Mg₂TaMoO₆ in R3, rhombohedral was studied in DFT (PBEsol) (remark: not the ground state), where its largest atomic spin magnetic moment equals 2.272 μ_B.
A (110)-oriented surface of europium monoxide in Fm3̄m, cubic (5.3 Å slab) was studied in r2SCAN meta-GGA, where its largest atomic spin magnetic moment equals 6.701 μ_B.
Within DFT (PBEsol), a neutral Si vacancy in willemite-II Si3N4 in I-43d (28-atom cell) (remark: doubtful) is found to have a largest atomic spin magnetic moment of 0.435 μ_B.
Within rVV10, TiFeI₆ in R3, rhombohedral is found to have a largest atomic spin magnetic moment of 3.382 μ_B.
An isolated sheet of CdCl2-type nickel chloride (1-layer-thick film) was studied in DFT-LDA, where its largest atomic spin magnetic moment equals 1.413 μ_B.
Tin-site iron (site 1 of 2) in Ba₂SrSn₃O₉ in P4/mmm, tetragonal (site fraction 1/6) was studied in LAK, where its largest atomic spin magnetic moment equals 3.589 μ_B.
A neutral arsenic interstitial in ordered AlAs₀.₂₅P₀.₇₅ in P4̄3m, cubic (32-site supercell) was studied in r2SCAN meta-GGA, where its largest atomic spin magnetic moment equals 0.190 μ_B.
Within DFT (PBEsol), Li₂VO₂ in C2/m, monoclinic is found to have a largest atomic spin magnetic moment of 2.271 μ_B.
Within rSCAN, AgCrSTe in Cm, monoclinic is found to have a largest atomic spin magnetic moment of 3.061 μ_B.
MnNiCl₄ in Cmmm, orthorhombic was studied in DFT (PBE), where its largest atomic spin magnetic moment equals 4.292 μ_B.
Within DFT-LDA, an isolated sheet of ZnCoBr₄ is found to have a largest atomic spin magnetic moment of 2.360 μ_B.
A (010)-oriented surface of Cd₂MnS₃ in Imm2, orthorhombic (6.0 Å slab) was studied in DFT (PBEsol), where its largest atomic spin magnetic moment equals 4.078 μ_B.
Within DFT (PBEsol), beryllium-site antimony in β-quartz beryllium fluoride (site fraction 1/9) (remark: doubtful) is found to have a largest atomic spin magnetic moment of 0.170 μ_B.
A neutral yttrium vacancy (6-fold site) in Y₂SSe₂ in P6̄m2, hexagonal ((0001) biaxial strain ε = -1% (indexed on the ordered crystal's axes), 35 atoms per cell) was studied in DFT (PBEsol), where its largest atomic spin magnetic moment equals 0.091 μ_B.
Within TPSS, In substituting for Sn (4-fold site) in spinel Sn3N4 in Fd-3m (1 in 12) is found to have a largest atomic spin magnetic moment of 0.095 μ_B.
MnP2O6 in P-31m was studied in PBEsol+U, where its largest atomic spin magnetic moment equals 4.692 μ_B.